Crystal & Space group & Case & Theory & Remark & Result \\
\hline
gas-phase dissociative ionization e⁻ + Sn(OMe)4 → Sn(OMe)3 + OCH3⁺ (rearranged) + 2 e⁻ & - & - & CCSD(T)//ωB97X-D3(BJ) & not checked against measurements & thermochemical threshold energy at 0 K 10.41 eV \\
adatom of Cl on free-standing monolayer ZrNCl (β) & - & - & dielectric-dependent range-separated hybrid r2SCAN & such values missed their lab check & transition level above valence band (0/-1) 3.10 eV; transition level below conduction band (0/-1) 0.78 eV; transition level relative to the vacuum level (0/-1) -4.87 eV \\
(0001) slab in vacuum with 6 cation layers cleaved from bulk wurtzite AlN (space group P6_3mc) & - & 2×2 cell, with 1 × (OH⁻ added on the positive face and H⁺ added on the negative face) per 33 Å² cell & r2SCAN+rVV10 & not checked against measurements; unsure, as the film's gap is nearly or fully closed in r2SCAN+rVV10; includes the effect of the field from its faces' net charge; the bare film is only metastable; it may have no barrier to the lower form; only metastable & energy change from the bare film (per pair of charges put on the faces, taking up H2O, negative if favorable) -6.370 eV \\
cubic ZnS & - & Al–Na complex (Al_{Zn}–Na_{Zn}), in its lowest form at each charge & r2SCAN & not checked against measurements & relaxation volume (charge 0) 12.6 Å³; slope of the formation energy with tensile biaxial strain in the (001) plane (charge 0, minimum over orientations) -58 meV/%; slope of the formation energy with tensile biaxial strain in the (001) plane (charge 0, maximum over orientations) -46 meV/%; slope of the formation energy with tensile strain under uniaxial stress along [110] (charge 0, minimum over orientations) -34 meV/%; slope of the formation energy with tensile strain under uniaxial stress along [110] (charge 0, maximum over orientations) -22 meV/% \\
Rh & Fm-3m, #225 & Co replacing Rh at the coherent twin interface with (111) twin plane & PBEsol on r2SCAN geometries & not checked against measurements & segregation energy (on the site near the fault that is lowest in r2SCAN, but not in this method, negative if bound) -0.034 eV \\
decomposition of adsorbed Ir(acac)3 to adsorbed Ir(acac)2 and adsorbed acetylacetonate on the iridium (111) surface precovered with 7.4 silicon atoms per square nanometer & - & 1.61 nm² cell, acac: acetylacetonate & harmonic transition-state theory on r2SCAN+rVV10//rev-vdW-DF2 & the same calculation in rev-vdW-DF2 missed its lab check on clean surfaces' barriers; DFT didn't follow the whole path; may be too fast, as any rise to the separated fragments isn't counted & log10 of the forward rate constant in s⁻¹ (200 °C) -1.8; log10 of the forward rate constant in s⁻¹ (300 °C) 0.9; log10 of the forward rate constant in s⁻¹ (400 °C) 2.9; log10 of the reaction probability per collision from the gas (300 °C) 0.0 \\
perovskite BaTiO3 with 1 La for Ba and 1 Sc for Ti in 8 formula units & - & one quasi-random cell, stress-free, space group R3m & DD-PBE0 on r2SCAN+rVV10 geometries & not checked against measurements & computed band gap 3.9 eV \\
Ni(CH2CHCH2)2* → Ni(CH2CHCH2)* + CH2CHCH2* on NiSi2(111) with Si termination and a CH2CHCH2 precoverage of 5.2 per nm² & - & 1.15 nm² cell & optB88-vdW//rev-vdW-DF2 & the same calculation in rev-vdW-DF2 missed its lab check on clean surfaces' barriers; the layer has a lower arrangement that the search missed; the layer rearranges into a higher form than its reference, and a lower one may exist; the search may have missed a lower arrangement of the layer; any barrier to entering the layer is left out & energy of the transition state relative to the gas-phase reactant -0.08 eV \\
a-InGaO (In:Ga = 1:2) & - & O atom (bonded to 1 In and 2 Ga; 3.13 Å from the defect) at interstitial H (charge -1; as a hydroxyl; nearest metals Ga at 2.5 Å, Ga at 2.6 Å, In at 2.6 Å, Ga at 2.8 Å and In at 2.8 Å) & LAK on r2SCAN geometries & such values missed their lab check; a learned potential made the glass; metals trap two of the electrons, and in HSE06 such forms are almost never as stable as charge +1; includes a lasting rearrangement of the glass & quadrupole coupling C_Q of ¹⁷O 4.32 MHz \\
MgZn3Se4 & P-43m & Ir on Mg's site, an ordered alloy & r2SCAN with HSE06 band edges & such peaks were too low in GaN & emission peak if radiative (electron capture at charge +1) 1.32 eV \\
α-cristobalite SiO2(101) with 4.9 single silanols per nm² & - & band of the symmetric Si-C stretch of CH3 bonded to Si (mixed with the symmetric Si-O stretch of O bonded to two Si; one mode per cell) at the reacting site before the step O-SiMe3* + Al2Me6 → O-Al2Me5* + SiMe4 (earlier: SiMe3(NMe2) binds at O-H and loses NMe2 as HNMe2), 1.6 nm² cell & r2SCAN+rVV10 & not checked against measurements; less sure, as it couples to atoms that were held & infrared intensity (per cell, field normal to the surface) 7.0 km/mol \\
a bilayer of α-In2Se3-type In2S3 (fourfold side up) on α-In2Se3-type In2S3 (fourfold side down) in AbBcA BaCcB stacking & - & under a vertical pressure of 4 GPa, sites lettered from the bottom, anions in capitals & r2SCAN+rVV10 & not checked against measurements; a layer's own planes slip at some shifts, so it may keep its form only by symmetry & interlayer spacing between the facing atomic planes 2.559 Å; electrostatic potential step (vacuum above minus below) 5.9 mV; interlayer shear mode of rigid layers 25.9 cm-1; interlayer breathing mode of rigid layers 44.4 cm-1; mean electrostatic potential at the upper layer's atoms minus the lower's 4.7 mV; electron transfer from the lower layer to the upper -1.03 ×10¹² cm⁻² \\